Simulation summary

vdW-DF predicts that BaHfSiO₅ [C2/c] has an E_f of -3.34 eV atom⁻¹.
LDA gives SnPtS₂Te₂ [P3m1] (+1% biaxial strain in the (0001) plane) a calculated bandgap energy of 0.00 eV.
PBEsol predicts that Na₂Ba [P6₃/mmc] (remark: without LO-TO splitting) has a maximum zone-center phonon frequency (no LO-TO splitting) of 159 cm-1.
r2SCAN predicts that In₂NAs [R3m] (on the lattice of In2NP) has a ⟨dNN⟩ of 2.263 Å and an average of the 4 shortest interatomic distances from the As site of 2.521 Å.